Computed values

[optB88-vdW//rev-vdW-DF2] dissociation of adsorbed H2O into OH* and H* on Si-terminated TaSi2(10-12) (remark: not checked against measurements): ΔE_r (each adsorbed species calculated separately) = -1.05 eV
[transition-state theory on optB88-vdW//r2SCAN+rVV10] a-HfO2 (F coverage: 6.7 nm⁻²), (dimethylamino)trimethylsilane adsorbed, 1.19 nm² cell, gas at 10 Pa (remark: not checked against measurements; one patch of a glass that a learned potential made; the slab has a lower form): log10 of the equilibrium fractional coverage by the intact molecule at 250 °C, ignoring reactions = -1.3
[RPBE//r2SCAN+rVV10] OH-functionalized amorphous SiO2 at 4.1 OH/nm², etch step (*O)2SiF2 + Cl2(g) → (*O)SiClF2 + *OCl (Cl2 breaking the Si-O back bond; once the site has reacted with 1 HF), at the Si that starts bonded to F at 1.57, F at 1.58, O at 1.61 and O at 1.61 Å, whose 1.61 Å bond breaks, 1.45 nm² cell (remark: not checked against measurements; one patch of a glass that a learned potential made; one site of one small amorphous model; the surface is metastable, as it has a lower form): E_ads = E(surface + reactant) − E(surface) − E(reactant) = 0.10 eV, ΔE_rxn from isolated reactants to product = 0.99 eV, energy change on forming the product from the separated reactants at the most favourable site identified = 1.24 eV
[DFT (LDA)] SrTiO3-based perovskite alloy with 1 La on the Sr sublattice and 1 Al on the Ti sublattice per 4 formula units, lowest arrangement found, (111) film at 0% biaxial strain, space group P1, pseudocubic axes a ≤ b ≤ c, single domain at 0 K and fixed strain (remark: the same calculation in r2SCAN+rVV10 missed its lab check; functionals disagree on how polar it is; for one orientation of the dopants; the cell is polar, so this may be a frozen ferroelectric's response; omits the quantum motion that keeps real SrTiO3 non-polar): cross-plane relative permittivity ε_r from the D–E chord between ±1 MV/cm = 89.3, induced polarization along the film normal at E = 1 MV/cm (stiffer bias polarity) = 6.49 μC/cm2, ESD (1 MV/cm, field normal to film, stiffer sense) = 3.04 J/cm³
[PBE0-D3(BJ)/SMD//B3LYP-D4] aqueous oxidation of the Ge-Ge bond of Ge(GeH3)(SiH3)(OH)-GeH3 (a cluster model of SiGe) by peracetic acid, 3 further explicit waters, etchant at 1 mol/L, one-step oxidation (remark: this method missed its lab check; the change with temperature is unreliable; B3LYP-D4 and ωB97M-V disagree, so the saddle may be misplaced; ωB97M-V's barriers for Ge and SiGe are far above those from measured etch rates): log10 of the Eyring rate constant per bond (s⁻¹) at 80 °C and 1 M etchant = -5.6
[DFT-r2SCAN] GaSb (space group F-43m), In_Ga at the (111) intrinsic stacking fault, charge 0: Q_Bader(In), site nearest the fault plane = 0.50 e, nearest-neighbor distance of In on the site nearest the fault plane = 2.794 Å, net atomic charge of In from Bader analysis, far from the fault = 0.50 e, nearest-neighbor distance of In far from the fault = 2.788 Å, ΔV_rel at a site remote from the fault plane = 12.0 Å3
[transition-state theory on PBEsol with r2SCAN+rVV10's prefactor] a single Ru adatom on two layers of pseudomorphic Ir on Ru(0001) (remark: not checked against measurements; functionals disagree on its spin; the added element's arrangement is assumed): per-path rate constant for hopping in the lowest-barrier direction at 25 °C = 150000 s⁻¹, per-path rate constant for hopping in the lowest-barrier direction at 100 °C = 4.2e+06 s⁻¹, per-path rate constant for hopping in the lowest-barrier direction at 250 °C = 1.9e+08 s⁻¹, per-path rate constant for hopping in the lowest-barrier direction at 400 °C = 1.6e+09 s⁻¹
[r2SCAN ΔSCF on r2SCAN+rVV10 geometries] bare Mo(110), C atom (bonded to H and 2 C; one of 2 alike) of intact adsorbed MgCp2, coverage 0.89 per nm² (remark: not checked against measurements; partly dissociated, with a bond stretched by over 18%): core-level C 1s binding-energy shift (relative to C bonded to H, 2 C and Mg in gaseous MgCp2, after adding the adsorbate-free surface's work function) = -1.02 eV, initial-state part of the C 1s shift (relative to C bonded to H, 2 C and Mg in gaseous MgCp2, after adding the adsorbate-free surface's work function) = 1.63 eV, final-state (screening) part of the C 1s shift (relative to C bonded to H, 2 C and Mg in gaseous MgCp2, after adding the adsorbate-free surface's work function) = -2.65 eV
[r2SCAN+rVV10] H-covered Si(001)-2×1, gain peak (mostly the antisymmetric B-H stretch of BH2 bonded to Ge and Si) in the infrared difference spectrum (after less before, reacting groups only, field normal to the surface, 20 cm-1 line width) of the step BH3(g) + H* → BH2* + H2(g) (at a surface Ge atom next to Si), 2.4 nm² cell (remark: not checked against measurements; this method's intensities are noisy on Si and Ge, and weak ones by twofold or more; the product may have lower forms): IR intensity gained per cell (single-line equivalent at equal height) = 9.0 km/mol
[r2SCAN-D4//ωB97X-D3(BJ)] gas-phase oxygen atom transfer reaction MoO2Br2 + CO → MoOBr2 + CO2 (remark: the same calculation in ωB97M-V missed its lab check on transition metals' reaction enthalpies): enthalpy change from reactants to products at 298 K = 52.0 kJ mol⁻¹
[r2SCAN-D4/SMD//B3LYP-D4 with 12 explicit outer waters] [Ga(H2O)6]³⁺(aq) + C6H4O2²⁻(aq) ⇌ [Ga(C6H4O2)(H2O)4]⁺(aq) + 2 H2O, ligand, in any protonation state: catecholate (remark: the same calculation in ωB97M-V/SMD missed its lab check; the method's mean absolute error on like measurements is 1.9 log units): common logarithm of the equilibrium binding constant at 25 °C = 20.0
[DFT-HSE06] sapphire (Al2O3), Ba incorporated on the Al sublattice (BaAl): minimum Ba–O interatomic distance in charge state -1 = 2.20 Å, displacement of Ba from the lattice site in charge state -1 = 0.60 Å
[HISS] water molecule taken up intact or as two OH groups by an amorphous oxide of indium, gallium and zinc in the atomic ratio 4:2:3 (remark: a learned potential made the glass; not checked against measurements, and a related check on crystals missed): standard deviation over sites beside voids of the energy as two hydroxyls less that as the whole molecule = 0.34 eV
[rev-vdW-DF2] VAl3 (space group I4/mmm), (211) surface, outer planes as cut: Al/Al/V/Al at depths of 0.0/0.4/0.8/1.2 Å, axes: 3.8 × 3.8 × 8.3 Å (remark: not checked against measurements): γ_surf (at mid-range chemical potentials) = 2.2 J m⁻², γ_surf (Al-poor limit) = 2.2 J m⁻², γ_surf (Al-rich limit) = 2.1 J m⁻²
[ωB97M-V//ωB97X-D3(BJ)] gas-phase dissociative ionization e⁻ + RhCp(NCMe) → Rh(NCMe)⁺ (rearranged) + Cp + 2 e⁻, NCMe: acetonitrile (remark: not checked against measurements): E_th (thermochemical, 0 K) = 9.07 eV
[HSE06+rVV10 on r2SCAN+rVV10 geometries] Rh (single atom) / free-standing pristine 1L 1T-PtSe2 (remark: not checked against measurements; may not be converged; a trap on the path costs more to leave): through-sheet diffusion barrier from where the atom lands = 1.58 eV
[DFT-r2SCAN] w-AlN, N vacancy next to Mg incorporated on the Al sublattice (VN–MgAl), charge 0, atom: N with 3 Al at 1.84 to 1.85 Å and 1 Mg at 2.01 Å, 2.0 Å from the defect (remark: the vacancy's electrons may be shared out unevenly): N Bader charge q (ground state) = -2.37 e, defect-induced change in the Bader charge on nitrogen = 0.03 e
[DFT-PBEsol] B-doped wurtzite Ga0.75Sc0.25N with B on 12.5% of cation sites, stress-free, one quasi-random Ga30Sc12B6N48 cell, uniform polarization reversal through the layered hexagonal structure: P_s = ΔP/2 along the c axis = 122.5 μC/cm2
[LAK on r2SCAN geometries] amorphous InGaZnO4 (a-InGaZnO4), Zn atom (bonded to 4 O; to 5 O without the defect; 2.38 Å from the defect) at an O vacancy holding one H (charge -1; as H on metal; the missing O was bonded to 3 In and 1 Zn; nearest metals Zn at 1.5 Å, Zn at 1.7 Å, Zn at 1.8 Å, Zn at 2.4 Å and Zn at 3.2 Å) (remark: such values missed their lab check; a learned potential made the glass; metals trap two of the electrons, and in HSE06 such forms are almost never as stable as charge +1; includes a lasting rearrangement of the glass): ⁶⁷Zn NQCC (C_Q) = 27.3 MHz
[r2SCAN+rVV10] LaF3(0001), reaction LaBr3* → La vacancy + LaBr3(g) at a top La atom (originally bonded to 9 F), 1.33 nm² cell (remark: not checked against measurements): energy to desorb the etch product = 6.89 eV
[PBEsol ΔSCF on r2SCAN+rVV10 geometries] bare TiN(100), surface Ti atom (bonded to 5 N, and to N of the adsorbate; 0.1 Å below the adsorbate-free surface's top heavy atom) beside reacted N2O (split into N2 (on Ti) and O (on Ti)), coverage 0.86 per nm² (remark: its lab check passed, but had no case like this; other products may be lower): binding energy offset of the titanium 2p3/2 photoemission peak from the substrate's own peak = -0.01 eV
[ωB97M-V//ωB97X-D3(BJ)] gaseous GaF2(OH), name: difluoro(hydroxo)gallium (remark: not checked against measurements): vertical ionisation energy (VIE) = 12.88 eV, adiabatic IP = 11.86 eV, vertical EA = 0.28 eV, adiabatic electron affinity (EA_a) = 1.38 eV, first VDE of the corresponding monoanion = 2.73 eV
[harmonic transition-state theory on rev-vdW-DF2] dissociation of adsorbed AlBrCl2 into AlBrCl* and Cl* on Al-terminated Al3Ti(110) (remark: this method missed its lab check on barriers): log10 of the forward rate constant in s⁻¹ at 200 °C = 10.5, log10 of the forward rate constant in s⁻¹ at 300 °C = 10.9, log10 of the forward rate constant in s⁻¹ at 400 °C = 11.2, log10 k_b (s⁻¹ per site, unit coverages) at 300 °C = 11.9, log10 of the reaction probability per incident gas molecule at 300 °C = 0.0
[RPBE] silicon dangling bond with two N neighbors and one O neighbor, near the interface between Si(001) and Si2N2O, 3.5 Å into the amorphous Si2N2O from interface 1, total charge 0, reaction: Si-H + HF → Si-F + H2 (remark: one path at one site in one model; the products have a lower arrangement; not checked against measurements): backward barrier = 1.68 eV, total-energy change from initial to final state = -0.34 eV
[vdW-DF2] OH adsorbed on a bare CoSi2(111) slab with a Si-Co-Si surface trilayer, coverage 0.91 per nm², intact: shortest adsorbate–surface O–Si distance = 1.73 Å
[ωB97M-V/SMD//B3LYP-D4] Si–N bond scission by aqueous HF/HCl in the SiN_x model cluster Si(NH2)2F-NHSiH3, 3 further explicit waters, etchant at 1 mol/L, its parts already together, associative path (remark: this method missed its lab check): relative electronic energy of intermediate 3 (adduct, separated reactants as zero) = -171.3 kJ mol⁻¹, electronic energy of the fourth transition state relative to the separated reactants (2 H transfers) = -140.0 kJ/mol, ΔE_el for separated reactants → Int4 (adduct) = -246.7 kJ mol⁻¹, electronic energy ΔE of transition state 5 (Si–N scission) with respect to the free reactants = -203.0 kJ mol⁻¹, electronic energy of the product complex relative to the isolated reactants = -212.9 kJ mol⁻¹
[r2SCAN on HSE06 geometries] C (space group Fd-3m), C self-interstitial next to the C self-interstitial (C_i–C_i), charge -1, spin 1/2, about C1 symmetry, nucleus: C with 4 C at 1.53 to 1.55 Å, 2.4 Å from the atom with the most spin (remark: in a test radical the isotropic part was over 25% off the all-electron value): isotropic ¹³C hyperfine coupling constant = 33.2 MHz, ¹³C anisotropic hyperfine parameter b (A∥ = a + 2b) = 1.77 MHz
[r2SCAN on r2SCAN+rVV10 geometries] non-crystalline Hf2Si2O5N2, reaction Si-N + H2O → Si-OH + H-N of one molecule with one Si-N bond, at one 1.69 Å bond picked as typical, with the attacked Si bonded to 3 O and 1 N, and the leaving N to 2 Si and 1 Hf at angles of 121° and 139° to the bond (remark: barely checked against measurements; a learned potential made the glass; other bonds change too; probably about 0.2 eV too low, to judge by coupled cluster on molecules; the search is unsure in glasses with a metal; includes the molecule's move from another atom, where it may react more easily; the attacked bond doesn't fully break): ΔE‡ relative to the molecule's lowest minimum beside the bond = 2.36 eV
[r2SCAN + spin-orbit coupling + Boltzmann transport with a constant relaxation time] La10Si8O3 (space group P6/mmm), r2SCAN structure (remark: the same calculation in r2SCAN missed its lab check on Hall coefficients for a constant mean free path): weak-field ordinary Hall coefficient at 295 K with the magnetic field along the a axis = 0.204 ×10⁻¹⁰ m³/C, low-field ordinary R_H (295 K, H ∥ c) = -6.47 ×10⁻¹⁰ m³/C, ordinary Hall coefficient R_0 in the weak-field limit at 295 K, averaged over directions (negative for electron-like carriers) = -2.02 ×10⁻¹⁰ m³/C
[PBE0-D3(BJ)//ωB97X-D3(BJ)] dissociative electron attachment to gas-phase Sn(NH2)4 producing Sn(NH2)3⁻ and NH2 (remark: not checked against measurements): E_th (thermochemical, 0 K) = 1.10 eV
[DFT-r2SCAN] zirconium substituting for aluminum at the Σ9 (221)[1-10] symmetric tilt grain boundary in CsCl-type NiAl, most stable site, one solute atom per 0.74 nm²: solute-to-nearest-Ni distance for the Zr solute = 2.58 Å, solute-to-nearest-Al distance for the Zr solute = 2.94 Å, Voronoi volume of the Zr solute = 14.7 Å3
[HSE06 on r2SCAN+rVV10 geometries] polar orthorhombic (Pca21) Hf0.5Zr0.5O2, (111) film at -3% biaxial strain, one quasi-random Hf16Zr16O64 cell, uniform polarization reversal through the tetragonal structure (remark: not checked against measurements; the tetragonal structure is distorted): polarization switching barrier = 26.6 meV per formula unit